Calculated properties

Formula	Space group	Case	Theory	Remark	Result
Mo3Si	Pm-3n	Ti migration by the vacancy mechanism, on Mo's site, paired with a vacancy of Mo	optB86b-vdW on r2SCAN geometries	not checked against measurements	vacancy–solute binding energy, positive for attraction -0.04 eV
a regular Zr-O bond near the interface of amorphous ZrO2 on amorphous Al2O3	-	1.3 Å into the amorphous ZrO2 from interface 1, total charge 0, reaction: Zr-O + H2 → Zr-H + H-O	HISS	one path at one site in one model; an end point may not be fully relaxed; the path dips below its end; not checked against measurements	ΔEFS vs. neutral site + H2(g) 0.69 eV
α-quartz SiO2	P3221	Sn on Si's site next to interstitial O, in its lowest form at each charge	DFT-HSE06	not checked against measurements	relaxation volume ΔV_rel of the 0 charge state 25.5 Å³; formation energy sensitivity to equibiaxial tensile strain in the (001) plane for the defect with charge 0, ∂E_form/∂ε -71 meV/%; lowest slope of formation energy vs. tensile strain among defect orientations, uniaxial stress along [100], charge 0 -49 meV/%; strain derivative of the defect formation energy for uniaxial stress along [100] (tensile strain positive), charge state 0, maximum over defect orientations -15 meV/%
amorphous Ga-Zn mixed oxide with a molar Ga-to-Zn ratio of 1:5	-	Ga atom (bonded to 4 O; 3.20 Å from the defect) at an O vacancy holding two H (charge +2; as one H on metal and a hydroxyl; the missing O was bonded to 1 Ga and 3 Zn; nearest metals Ga at 1.8 Å, Zn at 1.9 Å, Zn at 2.5 Å, Ga at 3.2 Å and Zn at 3.2 Å)	LAK on r2SCAN geometries	such values missed their lab check; a learned potential made the glass	⁷¹Ga quadrupolar coupling constant C_Q 25.8 MHz
Ni(CH3N(CH3)CH2C(CH3)O)(dmap) adsorbed on Al-terminated NiAl(100)	-	dmap: 1-dimethylamino-2-propoxide	rev-vdW-DF2	this method missed its lab check; close to its periodic image, so may depend on the cell's size	energy of formation from Ni(s), CH4(g), H2O(g), NH3(g) and H2(g) 4.61 eV
HfZrO4	Pc	N on O's site next to N on O's site, polar orthorhombic phase, Hf and Zr in alternate (001) planes, charge -1, spin 1/2, on the O site with 2 Hf and 1 Zr at a mean 2.11 Å and the O site with 2 Hf and 2 Zr at a mean 2.19 Å, about C1 symmetry, nucleus: Hf with 6 O at 2.04 to 2.25 Å and 1 N at 2.17 Å, 2.17 Å from the atom with the most spin	DD-PBE0 on HSE06 geometries	this charge is never the stable one; the isotropic part lacks core polarization	isotropic hyperfine coupling constant of ¹⁷⁷Hf -18.0 MHz; ¹⁷⁷Hf anisotropic hyperfine parameter b (A∥ = a + 2b) -0.63 MHz
tetragonal SrTiO3	I4/mcm	Os on Ti's site, charge -1, spin 1/2, about C4h symmetry, nucleus: Ti with 6 O at 1.85 to 2.02 Å, 3.87 Å from the atom with the most spin, mean of 2 alike	PBEsol on HSE06 geometries	hardly checked against measurements for such a metal; some of the distortion may be the host's own	isotropic part of the ⁴⁷Ti hyperfine tensor -0.31 MHz; A_dip(⁴⁷Ti) (A∥ = A_iso + 2A_dip) 0.13 MHz
Al–Cl bond-breaking step Al[MeC(NMe)2]Cl2* → Al[MeC(NMe)2]Cl* + Cl* on RuAl(110) (mixed Al/Ru termination)	-	Me-amd: N,N'-dimethylacetamidinate	RPBE//rev-vdW-DF2	this method puts whole depositions too far uphill	reaction energy E_rxn, non-interacting separate adsorbates -0.24 eV
argutite (GeO2)	-	N_O, total magnetic moment 0 μB for q = +5 and 1 μB for q = +4, metastable configuration at q = +4	HISS	it has rearranged away from the named sites; the same atoms are lower as another defect; an unsure charge correction; such barriers missed their lab check, and real ones can be far lower	classical h⁺ capture barrier (CCD curve crossing, q_initial = +4) 0.46 eV
uncovered (111) face of copper	-	Al atom (in CH3Al; bonded to C, and to 3 Cu of the surface) of the adsorbed product of the step AlMe2* → AlMe* + Me* (earlier: AlMe3 monomer dissociates at its bond to Me), adsorbed at a surface density of 1.14 × 10¹⁴ per cm²	r2SCAN+rVV10	the product may have lower forms	length of the Al–C bond 1.95 angstrom; shortest Al(adsorbate)–Cu(surface) bond length 2.37 angstrom; d_max(Al–Cu_surf) 2.42 angstrom; height along the surface normal, measured from the adsorbate-free slab's topmost heavy atom 1.9 angstrom
the reaction Si2H6* → SiH3SiH2* + H* on Co/Si-terminated CoSi(100) precovered with 1.9 (Cp) per nm²	-	1.56 nm² cell	harmonic transition-state theory on RPBE//rev-vdW-DF2	it may split as it lands	log10 of the forward rate constant in s⁻¹ at 200 °C 10.9; log10 of the forward rate constant in s⁻¹ at 300 °C 11.3; log10 of the forward rate constant in s⁻¹ at 400 °C 11.6
[Co(C5H7NO4)(H2O)3] in aqueous solution	-	octahedral, quartet, ligand bound by 1 amine N and 2 carboxyl O; ligand, in any protonation state: L-glutamate	ωB97M-V/SMD//B3LYP-D4 with no outer waters	-	IAO-derived charge on the cobalt atom 1.39 e; intrinsic atomic orbital charge on the L-glutamate ligand -1.62 e; mean net charge per inner-sphere water molecule in the intrinsic atomic orbital basis 0.08 e; partial charge on the most positive H atom from intrinsic atomic orbital analysis 0.431 e; atomic spin population of cobalt 2.77
Ni solute at the Σ3 (111)[1-10] STGB in fcc Rh	-	1 solute atom per 0.75 nm²	DFT-r2SCAN	only its sign was checked against measurements; the host has moments that may be an artifact	Rice-Wang change in work of separation per solute atom, solute at its most stable site on either fracture surface (negative if embrittling) -0.18 eV; segregation-induced change in ideal work of fracture per unit area, solute at its most stable site on either fracture surface -0.04 J/m2
gaseous [AlMe2(OiPr)]2	-	name: isopropoxodimethylaluminium dimer	binary-encounter-Bethe (BEB) theory on G0W0 levels//ωB97X-D3(BJ)	not checked against measurements	electron energy at the ionization cross section maximum 72 eV
unpassivated Ir(111) surface	-	reaction W(CO)6 → W(CO)5* + CO* (dissociative adsorption), surface cell area 1.02 nm²	rev-vdW-DF2//r2SCAN+rVV10	not checked against measurements; other bonds change too	product energy referenced to the separated reactants -2.56 eV
bilayer of GaSe-type GaInS2 (S-Ga-In-S from the bottom) midway between AbbA BccB and AbbA CaaC stacking	-	stacking sequence read from the bottom up, capital letters denote anions	r2SCAN+rVV10	not checked against measurements	total energy minus that of the AbbA BccB stacking sequence 17.00 meV per unit cell; interlayer separation measured between the facing planes of atoms 3.221 angstrom; electrostatic potential of the top vacuum region relative to the bottom one -780.5 mV
stibnite (Sb2S3)	-	Sn_S, 4c Wyckoff site, 3 Sb neighbors at an average of 2.75 Å, chemical potentials referenced to the elemental phases (Δμi = 0)	DFT-HSE06	not checked against measurements	defect formation energy at mid-gap 1.53 eV; stable charge state q at midgap EF 0.00 e; E_f(q = +4, EF = E_VBM) -1.97 eV; E_f(q = 0, EF = E_VBM) 1.53 eV; E_f(q = -2, EF = E_VBM) 4.37 eV
amorphous In-Ga-Zn-O (In:Ga:Zn = 1:4:1)	-	H atom (neighbours Zn at 1.72 Å (which has 4 O), Ga at 1.78 Å (4 O); nearest O at 2.57 and 2.66 Å) at an O vacancy holding two H (charge +2; as one H on metal and a hydroxyl; the missing O was bonded to 1 In, 1 Ga and 1 Zn; nearest metals Ga at 2.1 Å, Zn at 2.2 Å, In at 2.7 Å, Ga at 2.8 Å and Zn at 3.1 Å)	HSE06 on r2SCAN geometries	such values missed their lab check, which had only other elements; a learned potential made the glass	C_Q(²H) 0.057 MHz; asymmetry parameter η of the electric field gradient tensor 0.32
isolated slab with 6 metal-atom layers built from bulk P21/c Hf0.5Zr0.5O2 in the (-111) orientation	-	Hf and Zr in alternate planes, with 2 H2O taken up on each face, doped with 2 Y for Hf and 1 O vacancy per 44 Å² cell, dopants in the middle layers	PBEsol on r2SCAN+rVV10 geometries	not checked against measurements	ΔE_sol (host + bixbyite Y2O3 → doped host + monoclinic HfO2) 0.659 eV per Y
β-Si3N4(10-10) with 4.5 NH2/nm² and 4.5 NH/nm²	-	band of the umbrella of CH3 bonded to Si (3 modes per cell) at the reacting site after the step N-H* + SiMe3(NMe2) → N-SiMe3* + HNMe2, 1.3 nm² supercell	rev-vdW-DF2	such values missed their lab check in r2SCAN+rVV10; the product may have lower forms	harmonic band position averaged over modes with intensities as weights 1238 cm^-1
aqueous oxidation of the Si-H bond of Si(CH3)3-H (a cluster model of hydrogen-rich SiC or SiCO) by HO2⁻	-	with 3 extra explicit solvent waters and 1 molar etchant, an alternative (concerted oxidation) to the lowest-lying pathway found	ωB97M-V/SMD//B3LYP-D4	this method missed its lab check	ΔG‡ at 25 °C (maximum rise in G from the reactants or any prior minimum) 112.8 kJ mol⁻¹
amorphous In-Ga mixed oxide with a molar In-to-Ga ratio of 2:1	-	O atom (bonded to 3 In; 3.40 Å from the defect) at an O vacancy holding one H (charge +1; as H on metal; the missing O was bonded to 2 In and 1 Ga; nearest metals Ga at 2.0 Å, In at 2.1 Å, In at 2.2 Å, In at 3.4 Å and In at 3.6 Å)	LAK on r2SCAN geometries	such values missed their lab check; a learned potential made the glass; includes a lasting rearrangement of the glass	¹⁷O NMR quadrupolar coupling parameter C_Q 5.41 MHz
bare GaAs(110)	-	surface Ga atom (bonded to 3 As, and to Cl of the adsorbate; 0.2 Å below the adsorbate-free surface's top heavy atom) beside reacted Cl2 (split into Cl (on As) and Cl (on Ga)), coverage 0.74 per nm²	r2SCAN on r2SCAN+rVV10 geometries	other products may be lower	ground-state q_Bader(Ga) 0.94 e; Bader charge on core-ionised Ga, counting the hole's positive charge 0.94 e
hafnon (HfSiO4)	-	Ti_Hf, charge -1, spin 1/2, about D2d symmetry, nucleus: O with 1 Si at 1.63 Å and 2 Hf at 2.11 to 2.25 Å, 4.35 Å from the atom with the most spin, mean of 8 alike	DD-PBE0 on HSE06 geometries	-	¹⁷O isotropic hyperfine coupling constant -0.30 MHz; A_dip(¹⁷O) (A∥ = A_iso + 2A_dip) -0.16 MHz; site spin magnetisation (Voronoi-cell integration) 0.000 electrons